Computed values

compound, space group, method, result
Ba2SrCu2HgO6, P4/mmm, r2SCAN+U, per-atom electron population of the occupied O(2p) states 5.3; DOS-weighted average of E − E_VBM over occupied O 2p states -2.45 eV
TiNb2Sn, Ama2, DFT (r2SCAN), per-atom electron population of the occupied Ti(3d) states 2.8; occupied Ti 3d band center relative to the Fermi level -1.35 eV; per-atom electron population of the occupied Nb(4d) states 4.4; occupied Nb 4d band center relative to the Fermi level -1.75 eV; per-atom electron population of the occupied Sn(5s) states 1.2; occupied Sn 5s band center relative to the Fermi level -8.33 eV
MoAs2S, C2/m, DFT (r2SCAN), per-atom electron population of the occupied S(3p) states 4.3; occupied S 3p band center relative to the Fermi level -4.06 eV
Y2Ir3Ga9, Cmcm, DFT (r2SCAN), per-atom electron population of the occupied Y(4d) states 2.3; occupied Y 4d band center relative to the Fermi level -2.79 eV; per-atom electron population of the occupied Ir(5d) states 8.0; occupied Ir 5d band center relative to the Fermi level -3.04 eV; per-atom electron population of the occupied Ga(4s) states 1.0; occupied Ga 4s band center relative to the Fermi level -6.91 eV
C20H20Cl2MnN4O2, P-1, r2SCAN+rVV10, per-atom electron population of the occupied N(2p) states 3.3; DOS-weighted average of E − E_VBM over occupied N 2p states -5.15 eV; per-atom electron population of the occupied H(1s) states 0.6; DOS-weighted average of E − E_VBM over occupied H 1s states -7.24 eV; per-atom electron population of the occupied Mn(3d) states 5.2; DOS-weighted average of E − E_VBM over occupied Mn 3d states -1.96 eV
BaCa3, Pmmm, DFT (r2SCAN), per-atom electron population of the occupied Ba(5p) states 6.0; occupied Ba 5p band center relative to the Fermi level -14.49 eV
Cs2SnTe2Se, C2/m, r2SCAN+rVV10, per-atom electron population of the occupied Cs(5p) states 6.0; DOS-weighted average of E − E_VBM over occupied Cs 5p states -8.03 eV; per-atom electron population of the occupied Sn(5s) states 1.3; DOS-weighted average of E − E_VBM over occupied Sn 5s states -7.50 eV; per-atom electron population of the occupied Sn(5p) states 2.2; per-atom electron population of the occupied Te(5s) states 1.8
La2Ir3PdSb4, P-4m2, DFT (r2SCAN), per-atom electron population of the occupied Pd(4d) states 9.3; occupied Pd 4d band center relative to the Fermi level -3.39 eV; per-atom electron population of the occupied Sb(5s) states 1.5; occupied Sb 5s band center relative to the Fermi level -10.37 eV; per-atom electron population of the occupied Sb(5p) states 3.3; occupied Sb 5p band center relative to the Fermi level -4.11 eV
Zr2Pt3Ga5, Cmc21, DFT (r2SCAN), per-atom electron population of the occupied Zr(4d) states 3.0; occupied Zr 4d band center relative to the Fermi level -2.46 eV; per-atom electron population of the occupied Pt(5d) states 8.9; occupied Pt 5d band center relative to the Fermi level -4.11 eV; per-atom electron population of the occupied Ga(4s) states 1.1; occupied Ga 4s band center relative to the Fermi level -7.05 eV
Ba2Gd2Si4O13, C2/c, DFT (r2SCAN), per-atom electron population of the occupied Si(3p) states 0.9; DOS-weighted average of E − E_VBM over occupied Si 3p states -4.03 eV; per-atom electron population of the occupied O(2p) states 5.1; DOS-weighted average of E − E_VBM over occupied O 2p states -2.29 eV
FeCo2, Cmmm, DFT (r2SCAN), per-atom electron population of the occupied Fe(3d) states 6.7; occupied Fe 3d band center relative to the Fermi level -3.20 eV; per-atom electron population of the occupied Co(3d) states 7.7; occupied Co 3d band center relative to the Fermi level -3.21 eV
Mg8Pt2Ge, Immm, DFT (r2SCAN), per-atom electron population of the occupied Pt(5d) states 9.5; occupied Pt 5d band center relative to the Fermi level -3.43 eV; per-atom electron population of the occupied Ge(4s) states 1.8; occupied Ge 4s band center relative to the Fermi level -8.59 eV; per-atom electron population of the occupied Ge(4p) states 4.4; occupied Ge 4p band center relative to the Fermi level -2.84 eV
Zr3PdGa3, C2/m, DFT (r2SCAN), per-atom electron population of the occupied Zr(4d) states 2.9; occupied Zr 4d band center relative to the Fermi level -1.66 eV; per-atom electron population of the occupied Pd(4d) states 9.2; occupied Pd 4d band center relative to the Fermi level -3.72 eV; per-atom electron population of the occupied Ga(4s) states 1.1; occupied Ga 4s band center relative to the Fermi level -6.69 eV
K2PbNiF6, Pmmn, r2SCAN+U, per-atom electron population of the occupied K(3p) states 6.0; DOS-weighted average of E − E_VBM over occupied K 3p states -11.96 eV; per-atom electron population of the occupied Pb(6s) states 1.9; DOS-weighted average of E − E_VBM over occupied Pb 6s states -5.03 eV; per-atom electron population of the occupied Pb(6p) states 0.7; DOS-weighted average of E − E_VBM over occupied Pb 6p states -4.06 eV
SrMg22Zn6, Fm-3m, DFT (r2SCAN), per-atom electron population of the occupied Zn(3d) states 10; occupied Zn 3d band center relative to the Fermi level -7.62 eV
Ti2CuGa3, Fmmm, DFT (r2SCAN), per-atom electron population of the occupied Ti(3d) states 3.0; occupied Ti 3d band center relative to the Fermi level -1.73 eV; per-atom electron population of the occupied Cu(3d) states 9.7; occupied Cu 3d band center relative to the Fermi level -3.67 eV; per-atom electron population of the occupied Ga(4s) states 1.1; occupied Ga 4s band center relative to the Fermi level -7.47 eV
Sr2Rh3CuGa4, P-4m2, DFT (r2SCAN), per-atom electron population of the occupied Rh(4d) states 8.5; occupied Rh 4d band center relative to the Fermi level -2.36 eV; per-atom electron population of the occupied Cu(3d) states 9.7; occupied Cu 3d band center relative to the Fermi level -3.34 eV; per-atom electron population of the occupied Ga(4s) states 1.3; occupied Ga 4s band center relative to the Fermi level -6.70 eV
Hf4GaC2, Cmcm, DFT (r2SCAN), per-atom electron population of the occupied C(2p) states 3.4; occupied C 2p band center relative to the Fermi level -3.27 eV
BaLaCu2O5, P4/mmm, DFT (r2SCAN), per-atom electron population of the occupied Cu(3d) states 9.1; occupied Cu 3d band center relative to the Fermi level -3.16 eV; per-atom electron population of the occupied O(2p) states 5.0; occupied O 2p band center relative to the Fermi level -2.65 eV
Ba2Ni5Ge3, Ibam, DFT (r2SCAN), per-atom electron population of the occupied Ba(5p) states 6.0; occupied Ba 5p band center relative to the Fermi level -14.00 eV; per-atom electron population of the occupied Ni(3d) states 9.0; occupied Ni 3d band center relative to the Fermi level -1.76 eV; per-atom electron population of the occupied Ge(4s) states 1.5; occupied Ge 4s band center relative to the Fermi level -9.16 eV
Ni3Cu, Cmmm, DFT (r2SCAN), per-atom electron population of the occupied Ni(3d) states 8.8; occupied Ni 3d band center relative to the Fermi level -2.05 eV; per-atom electron population of the occupied Cu(3d) states 9.7; occupied Cu 3d band center relative to the Fermi level -3.07 eV
β-Li2SO4, P21/c, DFT (r2SCAN), per-atom electron population of the occupied S(3p) states 1.2; DOS-weighted average of E − E_VBM over occupied S 3p states -5.89 eV; per-atom electron population of the occupied O(2p) states 5.0; DOS-weighted average of E − E_VBM over occupied O 2p states -2.54 eV
ScWMoO6, P-31c, r2SCAN+U, per-atom electron population of the occupied O(2p) states 4.9; DOS-weighted average of E − E_VBM over occupied O 2p states -3.64 eV
Mo2Sb2O11, R-3m, r2SCAN+rVV10, per-atom electron population of the occupied Mo(4d) states 3.4; DOS-weighted average of E − E_VBM over occupied Mo 4d states -4.29 eV; per-atom electron population of the occupied Sb(5s) states 0.6; DOS-weighted average of E − E_VBM over occupied Sb 5s states -8.84 eV; per-atom electron population of the occupied Sb(5p) states 1.0; DOS-weighted average of E − E_VBM over occupied Sb 5p states -5.38 eV